{"compound": "tetragonal Ba1 La3", "space_group": "P4/mmm, #123", "method": "BEEF-vdW", "Debye temperature (elastic) [K]": 135.9}